First-principles data

Within r2SCAN meta-GGA, triclinic Gd2W4O15 in P-1, triclinic is found to have a W–O nearest-neighbor distance of 1.72 Å and a Gd–O nearest-neighbor distance of 2.27 Å.